Simulation summary

crystal; symmetry; system; method; calculated bandgap [eV]
Ga3Sb2P; Imm2; (010) surface, 12.5 Å film; PBE; 0.34